DFT results

platinum dialuminide (PtAl<sub>2</sub>) [Fm-3m], platinum-site lithium
functional: PBEsol on r²SCAN geometries
remark: not checked against measurements
Li impurity formation energy, referenced to bulk Li and bulk Pt: 3.40 eV

Ni2Si [Pnma], Fe on Ni's site, the lowest of the inequivalent sites, rich limits set by the pure elements or spontaneous vacancies, ignoring other compounds
functional: RPBE on r²SCAN geometries
remark: not checked against measurements
solution energy of Fe under Ni-rich conditions, relative to bulk Fe: 0.45 eV
solution energy of Fe under Si-rich conditions, relative to bulk Fe: -0.32 eV

AlIr [Pm-3m], iridium-site manganese
functional: RPBE on r²SCAN geometries
remark: not checked against measurements; may not be converged with the cell's size
Mn impurity formation energy, referenced to bulk Mn and bulk Ir: 0.67 eV

Ta4N3 [I4/mmm], Ir on Ta's site, vacancy-ordered rock-salt structure, the lowest of the inequivalent sites
functional: optB86b-vdW on r²SCAN geometries
remark: not checked against measurements
Ir impurity formation energy, referenced to bulk Ir and bulk Ta: 2.80 eV

additional molybdenum atom in the amorphous WN matrix, largest interstitial voids as initial sites, relaxed, arithmetic mean over sites
functional: r2SCAN meta-GGA
remark: not checked against measurements; a learned potential made the glass
formation energy in the Mo-rich limit (bulk Mo reference): 0.00 eV

divanadium nitride (V<sub>2</sub>N) [P-31m], cadmium interstitial
functional: r2SCAN meta-GGA
remark: not checked against measurements
Cd defect formation energy (reference: elemental bulk Cd): 7.55 eV

interstitial Ge in phosphosilicate glass, one P to every eight Si, charge state q = 0, lowest-energy site per supercell, averaged over supercells
functional: r2SCAN meta-GGA
remark: not checked against measurements; the glass is a bond-switching model
formation energy in the Ge-rich limit (bulk Ge reference): 1.66 eV
solution energy relative to a free Ge atom: -2.22 eV

titanium monosilicide (TiSi) [Pnma], silicon-site platinum
functional: PBEsol on r²SCAN geometries
remark: not checked against measurements
Pt impurity formation energy, referenced to bulk Pt and bulk Si: 0.67 eV

low-density amorphous SiO<sub>2</sub> with a single Rh interstitial, charge +2, Fermi level at the gap centre, ⟨lowest-energy site⟩ averaged over the simulation cells
functional: r2SCAN meta-GGA
remark: not checked against measurements; the glass is a bond-switching model
formation energy in the Rh-rich limit (bulk Rh reference): 6.54 eV
solution energy relative to a free Rh atom: 1.13 eV

Ru2Al3 [I4/mmm], Hf on Al's site, the lowest of the inequivalent sites, rich limits set by the pure elements or spontaneous vacancies, ignoring other compounds
functional: RPBE on r²SCAN geometries
remark: not checked against measurements
solution energy of Hf under Ru-rich conditions, relative to bulk Hf: -1.43 eV
solution energy of Hf under Al-rich conditions, relative to bulk Hf: -0.31 eV

NbAl3 [I4/mmm], Ga on Al's site, the lowest of the inequivalent sites
functional: PBEsol on r²SCAN geometries
remark: not checked against measurements
Ga impurity formation energy, referenced to bulk Ga and bulk Al: -0.01 eV

Ni3Si [Pm-3m], K on Ni's site, rich limits set by the pure elements or spontaneous vacancies, ignoring other compounds
functional: RPBE on r²SCAN geometries
remark: not checked against measurements
solution energy of K under Ni-rich conditions, relative to bulk K: 6.60 eV
solution energy of K under Si-rich conditions, relative to bulk K: 6.03 eV

MoC [P-6m2], Ti on Mo's site
functional: PBEsol on r²SCAN geometries
remark: not checked against measurements
Ti impurity formation energy, referenced to bulk Ti and bulk Mo: 0.10 eV

an extra B atom in amorphous Ta2N, relaxed from the largest voids, mean over sites
functional: r2SCAN meta-GGA
remark: not checked against measurements; a learned potential made the glass; an estimate, as the glass settled further at some sites
formation energy in the B-rich limit (bulk B reference): -0.43 eV

an extra Ni atom in amorphous SnO2, charge +2, Fermi level at mid-gap, mean over cells' lowest sites
functional: DD-PBE0 on r²SCAN geometries
remark: not checked against measurements; a learned potential made the glass; charge or spin leaves the guest in some cells; an electronic state is unsure
solution energy relative to a free Ni atom: -7.52 eV

tantalum(III) nitride (TaN) [P-6m2], nitrogen-site bismuth, rich limits from the elemental reference phases or the onset of spontaneous vacancy formation, neglecting secondary compound phases
functional: r2SCAN meta-GGA
remark: not checked against measurements
solution energy of Bi under Ta-rich conditions, relative to bulk Bi: 11.50 eV
solution energy of Bi under N-rich conditions, relative to bulk Bi: 14.16 eV

hafnium(IV) carbide (HfC) [Fm-3m], hafnium-site platinum
functional: optB86b-vdW on r²SCAN geometries
remark: not checked against measurements
Pt impurity formation energy, referenced to bulk Pt and bulk Hf: 5.09 eV

nickel (Ni) [Fm-3m], phosphorus interstitial, FM, lowest-energy site, P coordinated by 6 Ni, relative to P2 gas
functional: RPBE
remark: not checked against measurements
solution energy E<sub>sol</sub> excluding zero-point energy: 0.41 eV
ZPE-corrected solution energy: 0.47 eV

hafnium metal (Hf) [P6<sub>3</sub>/mmc], substitutional silver
functional: optB86b-vdW on r²SCAN geometries
remark: not checked against measurements
Ag defect formation energy (reference: elemental bulk Ag): 0.26 eV

additional phosphorus atom in the amorphous Ta<sub>36</sub>Si<sub>14</sub>N<sub>50</sub> matrix, largest interstitial voids as initial sites, relaxed, arithmetic mean over sites
functional: PBEsol on r²SCAN geometries
remark: not checked against measurements; a learned potential made the glass; the glass settled further at some sites; an estimate, as the glass settled further at some sites
formation energy in the P-rich limit (bulk P reference): 0.11 eV

nickel monoaluminide (NiAl) [Pm-3m], nickel-site scandium
functional: RPBE on r²SCAN geometries
remark: not checked against measurements
Sc impurity formation energy, referenced to bulk Sc and bulk Ni: 1.99 eV

dipalladium silicide (Pd<sub>2</sub>Si) [P-62m], silicon-site cobalt, most stable of the symmetry-inequivalent sites
functional: RPBE on r²SCAN geometries
remark: not checked against measurements
Co impurity formation energy, referenced to bulk Co and bulk Si: 2.24 eV

niobium diboride (NbB<sub>2</sub>) [P6/mmm], niobium-site calcium
functional: RPBE on r²SCAN geometries
remark: not checked against measurements
Ca impurity formation energy, referenced to bulk Ca and bulk Nb: 1.20 eV

glassy MgSiO<sub>3</sub>, one H2O molecule, lowest-energy site in one cell, centered 1.61 Å from the nearest atom of the pristine glass, shortest contact H–O 1.29 Å
functional: PBE0-D3(BJ) on r²SCAN+rVV10 geometries
remark: not checked against measurements; a learned potential made the glass; bonds of the glass change; for the intact gas, which may also react with the glass
ΔE<sub>sol</sub> (free gas → dissolved state, negative if exothermic): -1.57 eV

titanium(III) nitride (TiN) [Fm-3m], niobium interstitial
functional: r2SCAN meta-GGA
remark: not checked against measurements; it pushes an atom of Ti off its site
Nb defect formation energy (reference: elemental bulk Nb): 10.40 eV

tungsten monocarbide (WC) [P-6m2], fluorine trapped by the tungsten vacancy, F coordinated by 2 W and 6 C, vacancy formation energy included, F referenced to F<sub>2</sub> gas and removed W to elemental W
functional: r2SCAN meta-GGA
remark: not checked against measurements
solution energy E<sub>sol</sub> excluding zero-point energy: 5.30 eV
ZPE-corrected solution energy: 5.36 eV

ruthenium monosilicide (RuSi) [Pm-3m], ruthenium-site zinc
functional: PBEsol on r²SCAN geometries
remark: not checked against measurements
Zn impurity formation energy, referenced to bulk Zn and bulk Ru: 3.22 eV

niobium(IV) carbide (NbC) [Fm-3m], carbon-site palladium, rich limits from the elemental reference phases or the onset of spontaneous vacancy formation, neglecting secondary compound phases
functional: r2SCAN meta-GGA
remark: not checked against measurements
solution energy of Pd under Nb-rich conditions, relative to bulk Pd: 3.02 eV
solution energy of Pd under C-rich conditions, relative to bulk Pd: 3.08 eV

AlOs [Pm-3m], aluminum-site sodium, rich limits from the elemental reference phases or the onset of spontaneous vacancy formation, neglecting secondary compound phases
functional: optB86b-vdW on r²SCAN geometries
remark: not checked against measurements
solution energy of Na under Os-rich conditions, relative to bulk Na: 3.82 eV
solution energy of Na under Al-rich conditions, relative to bulk Na: 4.56 eV

zirconium disilicide (ZrSi<sub>2</sub>) [Cmcm], magnesium interstitial
functional: r2SCAN meta-GGA
remark: not checked against measurements
Mg defect formation energy (reference: elemental bulk Mg): 3.25 eV

tungsten hemicarbide (W<sub>2</sub>C) [P-31m], zinc interstitial
functional: PBEsol on r²SCAN geometries
remark: not checked against measurements
Zn defect formation energy (reference: elemental bulk Zn): 4.12 eV

an extra B atom in amorphous W36Si14N50, relaxed from the largest voids, mean over sites
functional: PBEsol on r²SCAN geometries
remark: not checked against measurements; a learned potential made the glass; the glass settled further at some sites
formation energy in the B-rich limit (bulk B reference): -0.70 eV